Calculated properties

NaBiSe2 (R-3m) by hybrid DFT (HSE06) => calculated direct band gap 1.83 eV, calculated E_gap with SO coupling 1.08 eV